DFT results

Task: estimate the RPBE on rescaled rev-vdW-DF2 geometries result for subsurface F_i beneath Si/Ti-terminated TiSi(210) (axes b < c < a, the most weakly bound atom of an adsorbed layer of 5.1 F atoms/nm² (5 per cell), with the others left on the surface, most stable site up to 2.15 Å deep) (remark: the same calculation in rev-vdW-DF2 missed its lab check on pure metals).
Answer: energy with respect to surface-adsorbed F 1.99 eV

Task: estimate the BEEF-vdW on rescaled rev-vdW-DF2 geometries result for subsurface interstitial F under the Al-terminated RuAl(100) surface (the most weakly bound atom of an adsorbed layer of 5.6 F atoms/nm² (4 per cell), with the others left on the surface, most stable site up to 2.15 Å deep) (remark: the same calculation in rev-vdW-DF2 missed its lab check on pure metals; metastable, as a structure with another adatom moved lies lower; reference state: has an imaginary mode, so a lower structure may lie near).
Answer: energy with respect to surface-adsorbed F 5.13 eV

Task: estimate the rev-vdW-DF2 result for interstitial F beneath the Si-terminated (10-11) surface of hexagonal MoSi2 (the most weakly bound atom of an adsorbed layer of 9.8 F atoms/nm² (7 per cell), with the others left on the surface, most stable site 2.15 to 4.3 Å deep) (remark: this method missed its lab check on pure metals; metastable, as a structure with a displaced host atom lies lower; reference state: metastable, as a structure with a displaced host atom lies lower).
Answer: energy with respect to surface-adsorbed F 4.40 eV

Task: estimate the RPBE on rescaled rev-vdW-DF2 geometries result for subsurface F_i in NiAl(100) (Al termination) (1.5 F atoms/nm², most stable site up to 2.15 Å deep) (remark: the same calculation in rev-vdW-DF2 missed its lab check on pure metals).
Answer: energy with respect to surface-adsorbed F 4.14 eV